Computed values

| formula | symmetry | case | method | remark | result |
|---|---|---|---|---|---|
| tetragonal SnSiO4 | #88 | - | PET-OMAD-S (machine-learned potential) | without LO-TO splitting | highest phonon wavenumber at q = 0 (without LO–TO splitting) 881 cm-1 |
| trigonal CdMgS2 | #156 | -1.5% uniaxial strain parallel to [0001] | PBE+D3(BJ) | - | E_strain 1.188 meV per atom; uniaxial stress (+ tensile, − compressive) -0.892 GPa |
| hexagonal Sn2Cu3Pd3 | #187 | lattice fixed to that of Ni3Cu3Sn2 | AM05 | - | near-Fermi-level density of states (DOS, window half-width ≈ 0.2 eV) 0.372 states/eV per atom |
| hexagonal Na3Sb | #194 | +1% isotropic strain within the (0001) plane | rSCAN | - | mh* (harmonic average over directions) 0.303 m_e; E_strain 1.017 meV per atom; average in-plane stress (σxx + σyy)/2 (tensile > 0) 0.551 GPa |